With HSE06, we obtain for a La_Hf-Y_Hf pair in hafnium(IV) oxide (Pca21, no. 29) a binding energy E_b (La_Hf (q = 0) + Y_Hf (q = 0) → (La_Hf-Y_Hf) (q = 0), positive = bound) of 0.74 eV and a binding energy E_b (La_Hf (q = -1) + Y_Hf (q = -1) → (La_Hf-Y_Hf) (q = -2), positive = bound) of -0.12 eV.